Computed values

Hf3MoSi2 (Cmmm) was studied in DFT-PBEsol, where its bulk modulus equals 160 GPa.